Calculated properties

[MS0] HfPt₃Se₅Te₃ (space group P3m1), Sb substituting for Se (site 4 of 5), 1 in every 15 substituted (remark: doubtful: it includes the strain energy of another functional's geometry): substitution energy = 0.0 eV
[AM05] MnWN₂ (space group P6₃/mmc), Sb substituting for W, 1 in every 8 substituted (remark: doubtful: it includes the strain energy of another functional's geometry): substitution energy = 5.8 eV